DFT results

r²SCAN run on CaRh2Sn2 [P4/nmm] finished: imaginary part of the interband dielectric function at 0.5 eV = 99, imaginary part of the interband dielectric function at 0.75 eV = 50, imaginary part of the interband dielectric function at 1 eV = 38, imaginary part of the interband dielectric function at 1.25 eV = 28, imaginary part of the interband dielectric function at 1.5 eV = 21, imaginary part of the interband dielectric function at 2 eV = 11
r²SCAN run on NaYbSe2 [R-3m] finished: imaginary part of the interband dielectric function at 0.5 eV = 5.8, imaginary part of the interband dielectric function at 0.75 eV = 6.5, imaginary part of the interband dielectric function at 1 eV = 4.4, imaginary part of the interband dielectric function at 1.25 eV = 1.9, imaginary part of the interband dielectric function at 1.5 eV = 3.2, imaginary part of the interband dielectric function at 2 eV = 0.73
r²SCAN+rVV10 run on Ag2CdSnS4 [Pm] finished: imaginary part of the interband dielectric function at 3 eV = 3.3, imaginary part of the interband dielectric function at 5 eV = 6.0
r²SCAN run on Ir6Ga5Al [Immm] finished: imaginary part of the interband dielectric function at 3 eV = 14, imaginary part of the interband dielectric function at 5 eV = 7.0
r²SCAN+U run on perovskite calcium ferrate(IV) [Pnma] finished: imaginary part of the interband dielectric function at 3 eV = 8.2, imaginary part of the interband dielectric function at 5 eV = 1.2
r²SCAN run on Ti5RhGa6 [Immm] finished: imaginary part of the interband dielectric function at 3 eV = 12, imaginary part of the interband dielectric function at 5 eV = 12
r²SCAN+rVV10 run on Ru2TeSe3 [Pm] finished: imaginary part of the interband dielectric function at 3 eV = 15, imaginary part of the interband dielectric function at 5 eV = 7.8
r²SCAN run on Sc2Rh5P2 [P4/mmm] finished: imaginary part of the interband dielectric function at 3 eV = 14, imaginary part of the interband dielectric function at 5 eV = 9.2